DFT results

r2SCAN meta-GGA gives cleavage through a sheet of P on N sites in the (10-10) plane of GaN (space group P63mc) (wurtzite structure, 1.51 P per nm² or 1 per 4 primitive cells of the plane, neutral cell, cut between atomic planes 1.84 Å apart, with Ga and N outermost on both sides) (remark: not checked against measurements) a rigid ΔW_sep per P atom (doped minus pure crystal) of -1.20 eV, a maximum traction under rigid separation of 35.5 GPa and a relative change in cohesive strength (peak traction) vs. the pure crystal of -5.0 %.